2H-CuInO2 (P63/mmc), +3.6% biaxial strain in the (0001) plane; PET-OMAD-S+D3(BJ) (machine-learned potential); energy relative to the unstrained cell 20.13 meV/atom; mean in-plane stress, positive in tension 6.321 GPa
hexagonal ordered In₀.₅Ga₀.₅S (P-6m2), uniaxially strained by -0.75% along [1-100]; PBE+D3(BJ); computed band gap 1.1 eV
rhombohedral ordered Ga₀.₅Al₀.₅ (R-3m), under biaxial strain of -2% in the (0001) plane; rSCAN (remark: doubtful: the k-mesh, or the interpolation on it, may be too coarse); volume 17 Å³ per atom
rhombohedral MgSiN₂ (R3m); GGA-PBE; volume 11 Å³ per atom
monoclinic PtNi₃Ge₂Si₂ (Pm), uniaxially strained by +1% along [010]; GGA-PBEsol; density of states within about 0.4 eV of the Fermi level 0.300 states/eV per atom; energy relative to the unstrained cell 0.559 meV/atom; uniaxial stress, positive in tension 1.064 GPa
cubic Fe₃PdN (Pm-3m); revPBE; net moment 1.7 μB per atom
Nb2Zr3O10 (R-3m), at 2 GPa; PW91 (remark: doubtful); density of states within about 0.4 eV of the Fermi level 0.495 states/eV per atom
trigonal SbBN₂ (P-3m1); rev-vdW-DF2 (remark: without LO-TO splitting); top optical phonon 734 cm⁻¹